Calculated properties

ordered Mg0.875Zn0.125GeAs1.5P0.5 (P1) was studied in r2SCANh, where its volume equals 24 A^3/atom. Sr2Ag(AsO4)2 (C2/m) was studied in r²SCAN, where its volume equals 16 A^3/atom. CaSnTeO6 (P312) was studied in r²SCAN, where its volume equals 13 A^3/atom. Mg8Hg7SnO16 (C2/m) was studied in B3LYP, where its volume equals 14 A^3/atom.